First-principles data

With rev-vdW-DF2, we obtain for orthorhombic titanium tritelluride (TiTe3) in Cmcm a D_calc of 6.85 g/cm³, a ΔE vs. competing phases of 73 meV atom⁻¹ and a density of states at the Fermi level of 0.64 per eV per atom.
With DFT-r2SCAN, we obtain for tetragonal CaZn2Al2 in I4/mmm a D_calc of 3.93 g/cm³, a cohesive energy of 2.78 eV/atom and a density of states at the Fermi level of 0.34 per eV per atom.
Calculations on tetragonal double perovskite Sr2CoIrO6 with DFT-r2SCAN yield a D_calc of 7.21 g/cm³, a ΔE vs. competing phases of 4 meV atom⁻¹, a cohesive energy of 5.21 eV/atom and a density of states at the Fermi level of 0.16 per eV per atom.
Calculations on Ba2Sr2Hg3O7 in R-3m with DFT-r2SCAN yield a D_calc of 6.47 g/cm³ and a cohesive energy of 4.02 eV/atom.
Calculations on tetragonal CsFe2P2 in I4/mmm with DFT-PBE yield a D_calc of 4.90 g/cm³, a ΔE vs. competing phases of -6 meV atom⁻¹, a cohesive energy of 4.02 eV/atom and a density of states at the Fermi level of 0.72 per eV per atom.
Calculations on trigonal NaTaSb2O6 in P-31c with DFT-r2SCAN yield a D_calc of 5.33 g/cm³, a ΔE vs. competing phases of 79 meV atom⁻¹ and a cohesive energy of 5.19 eV/atom.
With DFT-r2SCAN, we obtain for monoclinic La2ScAlO6 in C2/m a D_calc of 6.14 g/cm³ and a cohesive energy of 6.96 eV/atom.
Calculations on tetragonal BaAgSb2 in I4/mmm with DFT-r2SCAN yield a D_calc of 6.52 g/cm³, a cohesive energy of 3.11 eV/atom and a density of states at the Fermi level of 0.731 per eV per atom.